Task: estimate the PET-MAD-S 1.6 (machine-learned potential) result for RbLi2Au3 (P-3m1).
Answer: Hill-averaged shear modulus GH 13.28 GPa, E_VRH 34.69 GPa, highest zone-center phonon frequency of the computed cell 352.8 cm⁻¹, Hill-averaged Poisson ratio 0.306, polycrystalline P-wave velocity 2.405 km s⁻¹ and vt (polycrystal) 1.272 km s⁻¹

Q: What does PET-OMat-S (machine-learned potential) give for Hf3N4 (trihafnium tetranitride) (I-43d, no. 220)?
A: The Hill-averaged shear modulus GH is 30.04 GPa, the E_VRH is 84.29 GPa, the C11 is 164.4 GPa, the C12 is 134.9 GPa, the C44 is 48.21 GPa and the Hill-averaged Poisson ratio is 0.403.

Task: estimate the EAM (force field) result for Fe2PtNi9 (P4/mmm, no. 123).
Answer: Hill-averaged shear modulus GH 70.74 GPa, E_VRH 187.2 GPa, C11 228.1 GPa, C12 150.4 GPa, C13 154.3 GPa and C33 211.7 GPa

Task: estimate the GGA-PBEsol result for wurtzite carborundum.
Answer: Hill-averaged shear modulus GH 184.6 GPa, E_VRH 433.6 GPa, enthalpy of mixing ΔH_mix with respect to pure P63/mmc silicon and P63/mmc carbon -286.4 meV per atom, Hill-averaged Poisson ratio 0.174, polycrystalline P-wave velocity 12.07 km s⁻¹ and vt (polycrystal) 7.579 km s⁻¹
In the lab, SiC (phase not stated) shows a shear modulus of 170 GPa (polycrystal, 298 K), a Young's modulus of 410 GPa (ceramic, 293 K), a longitudinal speed of sound of 11.7 km/s (ceramic, armour-grade tile, density 3.155 g/cm3, ultrasonic) and a transverse speed of sound of 7485 m/s (ceramic). In the lab, SiC (α, P63mc) shows a Poisson's ratio of 0.14 (ceramic, sintered).

Task: estimate the PET-OMAD-S (machine-learned potential) result for In3Ga2As5 (Cm, no. 8).
Answer: Hill-averaged shear modulus GH 28.17 GPa, E_VRH 72.40 GPa, Hill-averaged Poisson ratio 0.285, hardness (Vickers, empirical estimate) 4.253 GPa, polycrystalline P-wave velocity 4.129 km s⁻¹ and vt (polycrystal) 2.264 km s⁻¹

Task: estimate the MACE-MPA-0 (machine-learned potential) result for WSn3S8 (R-3m, no. 166).
Answer: Hill-averaged shear modulus GH 22.35 GPa, E_VRH 55.52 GPa, C11 68.17 GPa, C12 20.68 GPa, C13 14.24 GPa and C33 88.76 GPa

Task: estimate the SevenNet-l3i5 (machine-learned potential) result for ScGaIn2O6 (R3, no. 146).
Answer: Hill-averaged shear modulus GH 67.35 GPa, E_VRH 177.6 GPa, highest zone-center phonon frequency of the computed cell 610.9 cm⁻¹, energy relative to the composition-weighted average of ScInO3 and GaInO3 in their R3c forms 4.376 meV per atom, Hill-averaged Poisson ratio 0.319 and polycrystalline P-wave velocity 6.453 km s⁻¹

Q: What does GGA-PBEsol give for CdMg2ZnO4 (Amm2, no. 38)?
A: The Hill-averaged shear modulus GH is 27.77 GPa, the E_VRH is 76.92 GPa, the highest zone-center phonon frequency of the computed cell is 589.9 cm⁻¹, the energy relative to the composition-weighted average of CdZn3O4 and CdMg3O4 in their Amm2 forms is 0.225 meV per atom, the Hill-averaged Poisson ratio is 0.385 and the polycrystalline P-wave velocity is 5.763 km s⁻¹.

Q: What does r²SCAN give for Sn2SiGeO8 (Pmmm, no. 47)?
A: The Hill-averaged shear modulus GH is 117.7 GPa, the E_VRH is 303.5 GPa, the Hill-averaged Poisson ratio is 0.289, the polycrystalline P-wave velocity is 8.003 km s⁻¹, the vt (polycrystal) is 4.362 km s⁻¹ and the Debye temperature from elastic constants is 663.1 K.

Q: What does PET-OMat-S (machine-learned potential) give for FePtSi4 (R-3m, no. 166)?
A: The Hill-averaged shear modulus GH is 45.97 GPa, the E_VRH is 125.3 GPa, the C11 is 203.1 GPa, the C12 is 121.5 GPa, the C13 is 123.1 GPa and the C33 is 239.1 GPa.

Q: What does MACE-MPA-0 (machine-learned potential) give for RuCoAl2 (R-3m, no. 166)?
A: The Hill-averaged shear modulus GH is 115.3 GPa, the E_VRH is 289.0 GPa, the C11 is 359.1 GPa, the C12 is 120.2 GPa, the C13 is 108.0 GPa and the C33 is 362.9 GPa.

Task: estimate the PET-OMat-S (machine-learned potential) result for Fe5CoRhPd3 (P4mm, no. 99).
Answer: Hill-averaged shear modulus GH 61.23 GPa, E_VRH 161.9 GPa, highest zone-center phonon frequency of the computed cell 242.9 cm⁻¹ and energy relative to the composition-weighted average of Fe5Co2Pd3 and Fe5Rh2Pd3 in their P4/mmm forms -0.096 meV per atom

Q: What does PET-OMat-S (machine-learned potential) give for IrCo6 (R-3, no. 148)?
A: The Hill-averaged shear modulus GH is 93.13 GPa, the E_VRH is 234.2 GPa, the C11 is 316.1 GPa, the C12 is 96.80 GPa, the C13 is 68.81 GPa and the C33 is 346.6 GPa.

Task: estimate the r²SCAN result for Sn3SiO8 (P2/m).
Answer: Hill-averaged shear modulus GH 110.9 GPa, E_VRH 286.4 GPa, Hill-averaged Poisson ratio 0.291, polycrystalline P-wave velocity 7.633 km s⁻¹, vt (polycrystal) 4.142 km s⁻¹ and Debye temperature from elastic constants 619.3 K

Q: What does SevenNet-l3i5+D3(BJ) (machine-learned potential) give for InGa5P6 (P3m1, no. 156)?
A: The Hill-averaged shear modulus GH is 35.72 GPa, the E_VRH is 92.22 GPa, the C11 is 121.4 GPa, the C12 is 48.76 GPa, the C13 is 41.65 GPa and the C33 is 156.9 GPa.

Task: estimate the GGA-PBE result for Cs2CaZnBr6 (Fm-3m, no. 225).
Answer: Hill-averaged shear modulus GH 10.53 GPa, E_VRH 27.46 GPa, C11 35.62 GPa, C12 17.13 GPa and C44 11.49 GPa